DFT results

With r2SCAN+rVV10, we obtain for SiCl4 adsorbed on zinc-blende ZnS(110), with one H2S for each top Zn, a third of them split into SH and H (molecular adsorption, coverage 0.82 nm⁻²) a shortest nonbonded distance from adsorbate Cl to surface S of 3.50 Å and a largest change in Si-Cl bond length on adsorption of 0.010 Å.